Calculated properties

With r²SCAN on r²SCAN+rVV10 geometries, we obtain for a surface Ir atom (bonded to 9 Ir, and to N of the adsorbate; 0.1 Å above the adsorbate-free surface's top heavy atom) beside reacted SiH2(NEt2)2 (split into C8H20N2Si (on Ir) and 2 × H (on Ir)) on bare Ir(111) (coverage 0.63 per nm²) (remark: other products may be lower) an atoms-in-molecules (AIM) charge on Ir in the ground state of 0.08 e and an Ir Bader charge (core-hole state, incl. hole charge) of -0.07 e.